Simulation summary

[GGA-PBEsol] Pd2Ni2GeSi (space group P4/mmm, no. 123), 2 + 2 superlattice: N(E) within ~0.4 eV of EF = 0.466 states/eV per atom
[HSE06 hybrid DFT] InFeCrY2 (space group Pmma, no. 51), 2 + 2 superlattice: E_f = 0.5 eV atom⁻¹
[HSE03] MnSeTe, 2D sheet, two layers, turned 180°, Se over Se: N(E) within ~0.2 eV of EF = 0.318 states/eV per atom, spin polarisation in the vicinity of the Fermi level = 74.54 %, largest single-site spin moment (m_max) = 3.900 μ_B
[r2SCAN meta-GGA] Ti2Si (space group P4/nmm, no. 129): E_f = -0.7 eV atom⁻¹